Computed values

Crystal; Symmetry; System; Method; ΔEf [eV/atom]
HgAlSiSb3; Pm; -; r²SCAN+rVV10; -0.02
SrTeF6; P21/c; -; r2SCAN; -3.00
Y2MgTe4; Fd-3m; -; r2SCAN; -1.51
Mo3MnFe2NH2; Fd-3m; -; r2SCAN; -0.04
Cu2CoSe3; P321; -; r²SCAN+rVV10; -0.25
Cu3AlP2; R3m; -; r²SCAN+rVV10; -0.25
HfGa; Cmcm; no spin; r2SCAN; -0.60
CuInO(AsO4); Pnma; -; r²SCAN+rVV10; -1.40